Computed values

Crystal & Space group & Case & Theory & Remark & Result & measured \\
\hline
Sr2TiTaO6 & Fm-3m & neutral N in an interstitial position, 30-atom cell, from the pure elements & BEEF-vdW & doubtful: it includes the strain energy of another functional's geometry & defect formation enthalpy ΔHf 7.6 eV & - \\
HfO2 & Pca21 & Pb substituting for Hf, 12.5% Pb & r²SCAN & - & theoretical largest energy gap near the Fermi level 2.801 eV; theoretical electronic gap between occupied and empty levels 2.801 eV & undoped HfO2 (phase not stated): band gap 5.65 eV (indirect) \\
CaAg2Sn & Pmmn & (001) face, 10.6 Å film & HISS & doubtful: it includes the strain energy of another functional's geometry & surface energy σ 0.6 J/m² & - \\
Mg3Y3Zn2Al & P31m & neutral Al-on-Mg antisite, 27-atom cell, from the pure elements & PBEsol & - & defect formation enthalpy ΔHf -0.5 eV & - \\
ScZrFeSiGe & Cm & - & r²SCAN & - & density of states within about 0.4 eV of the Fermi energy 0.632 states/eV per atom; ScZrFeGe2–ScZrFeSi2 mixing energy (C2/m endmembers as reference) 0.114 meV atom⁻¹ & - \\
LaYSc6 & P-6m2 & Zr substituting for Sc (site 2 of 2), 8.33% Zr & r²SCAN & - & density of states within about 0.4 eV of the Fermi energy 1.563 states/eV per atom & - \\
Co2HfSi2 & I4/mmm & Li substituting for Hf, 1 in 5 & PBEsol & - & density of states within about 0.4 eV of the Fermi energy 0.504 states/eV per atom & - \\
Nb3Mo13 & Amm2 & neutral Mo monovacancy (site 5 of 7), 32-atom cell & PBEsol & - & density of states within about 0.4 eV of the Fermi energy 0.633 states/eV per atom & - \\
ScMoO2 & R-3m & - & PBEsol & - & bulk modulus B 195 GPa & - \\
NbNiCuAl & F-43m & - & r²SCAN+rVV10 & - & density of states within about 0.4 eV of the Fermi energy 0.505 states/eV per atom & - \\
TaNbW6 & Pmmm & - & HSE06 & - & density of states within about 0.4 eV of the Fermi energy 0.343 states/eV per atom & - \\
Cd6ZnTe7 & R3m & - & HISS+SOC & - & theoretical largest energy gap near the Fermi level 1.629 eV; theoretical electronic gap between occupied and empty levels 1.629 eV & - \\
ScHfMo4 & F-43m & neutral Hf on the Sc site, 24-atom cell, from the pure elements & r²SCAN+D3(BJ)-ATM+SOC & - & defect formation enthalpy ΔHf -0.6 eV & - \\
scheelite LaNbO4 & - & (101) face, 4.9 Å film & r²SCAN & - & surface energy σ 0.9 J/m² & - \\
LiPoO2Br & P2_1/m & (010) face, 4.1 Å film & PET-MAD-S 1.6 (machine-learned potential) & - & surface energy σ 0.4 J/m² & - \\
UPS & P4/nmm & neutral O in an interstitial position, 24-atom cell & PBEsol & - & max. displacement of host atoms 0.507 Å & - \\
ScRu2CoGa4 & R-3m & (11-20) face, 4.2 Å film & HSE06 & - & density of states within about 0.2 eV of the Fermi energy 0.302 states/eV per atom; electron spin polarization in an energy window around EF -6.54 %; highest spin moment of any atom 1.976 μB & - \\
BaRhPd2Ga4 & R-3m & (11-20) face, 6.4 Å film & vdW-DF-cx & doubtful: it includes the strain energy of another functional's geometry & surface energy σ 1.1 J/m² & - \\
TlGaF6 & R-3 & neutral F monovacancy, 32-atom cell & r²SCAN & - & max. displacement of host atoms 0.477 Å & - \\
BaMn2PAs & I4mm & - & PBEsol & - & cell volume per atom 19 Å^3/atom & - \\
Fe2Pd3Pt3 & Fmmm & - & SevenNet-l3i5 (machine-learned potential) & not the ground state & cell volume per atom 15 Å^3/atom & - \\
In2HfSiO7 & Cm & (010) face, 4.4 Å film & r²SCAN & - & VBM depth below vacuum 6.5 eV & - \\
SrCd2Ge2 & I4/mmm & Ga on the Ge site, 1 in 10 & r²SCAN & - & ΔE_sub -0.4 eV & - \\
VPd9Sn2 & P4/mmm & In on the Sn site, 1 in 4 & PBEsol & - & ΔE_sub 0.1 eV & - \\